Computed values

formula; symmetry; case; method; remark; result
VW8; I4/mmm; +1.8% shear strain between [100] and [001]; SevenNet-0 (machine-learned potential); -; "energy relative to the unstrained cell 0.401 meV/atom; shear stress 0.458 GPa"
orthorhombic Co3Fe3Mn; Fmm2; +2.4% uniaxial strain along [010]; MACE-MPA-0 (machine-learned potential); -; "energy relative to the unstrained cell 4.461 meV/atom; uniaxial stress, positive in tension 5.334 GPa"
monoclinic Fe2NiSe4; C2/m; -2.25% biaxial strain in the (001) plane; PET-OMat-S (machine-learned potential); -; "energy relative to the unstrained cell 8.718 meV/atom; mean in-plane stress, positive in tension -3.740 GPa"
rutile MgF2; P4_2/mnm; -1% biaxial strain in the (001) plane; r²SCAN; -; "energy relative to the unstrained cell 1.799 meV/atom; mean in-plane stress, positive in tension -2.137 GPa"
orthorhombic LiSb3O4Br2; Amm2; +2% biaxial strain in the (100) plane, other dimensions held; MACE-MPA-0 (machine-learned potential); -; "energy relative to the unstrained cell 4.341 meV/atom; mean in-plane stress, positive in tension 1.762 GPa"
monoclinic Pt3CuAu2La2; Cm; -1.2% biaxial strain in the (001) plane; PET-OMat-S (machine-learned potential); -; "energy relative to the unstrained cell 2.361 meV/atom; mean in-plane stress, positive in tension -1.522 GPa"
tetragonal Hf2GaRbO6; P4/mmm; +4.5% biaxial strain in the (110) plane, other dimensions held; GGA-PBEsol; doubtful: two programs disagree under PBEsol; energy relative to the unstrained cell 58.78 meV/atom
cubic WS3; Pm-3m; -0.5% uniaxial strain along [111]; LDA; doubtful: the k-mesh, or the interpolation on it, may be too coarse; "energy relative to the unstrained cell 0.130 meV/atom; uniaxial stress, positive in tension -0.337 GPa"
trigonal SnCdPbTe3; P3m1; +3.6% biaxial strain in the (0001) plane; r²SCAN; -; "energy relative to the unstrained cell 15.97 meV/atom; mean in-plane stress, positive in tension 2.195 GPa"
hexagonal AlPO4; P6_422; -2% biaxial strain in the (0001) plane; SevenNet-0 (machine-learned potential); -; "energy relative to the unstrained cell 3.957 meV/atom; mean in-plane stress, positive in tension -2.189 GPa"
tetragonal W7Nb; P4/mmm; +1.2% uniaxial strain along [110]; SevenNet-0 (machine-learned potential); -; "energy relative to the unstrained cell 0.912 meV/atom; uniaxial stress, positive in tension 1.475 GPa"
cubic GaAu2Mg; Fm-3m; +2.4% biaxial strain in the (001) plane, other dimensions held; r²SCAN; doubtful; energy relative to the unstrained cell 10.45 meV/atom
ramsdellite TiO2; Pnma; +2% biaxial strain in the (100) plane, other dimensions held; r²SCAN; -; "energy relative to the unstrained cell 7.717 meV/atom; mean in-plane stress, positive in tension 5.189 GPa"
orthorhombic Li2SiO3; Cmc2_1; +3.6% uniaxial strain along [010], other dimensions held; PET-MAD-S 1.6+D3(BJ) (machine-learned potential); -; "energy relative to the unstrained cell 5.518 meV/atom; uniaxial stress, positive in tension 4.959 GPa"
tetragonal Al8Au; I4/mmm; -1.5% biaxial strain in the (100) plane; EAM (force field); -; "energy relative to the unstrained cell 2.679 meV/atom; mean in-plane stress, positive in tension -1.725 GPa"
monoclinic Bi2InAu2; P2_1/m; +0.8% biaxial strain in the (100) plane; SevenNet-0 (machine-learned potential); doubtful: it relaxed to a cell whose proportions differ from the given one's by over 8%; "energy relative to the unstrained cell 0.353 meV/atom; mean in-plane stress, positive in tension 0.273 GPa"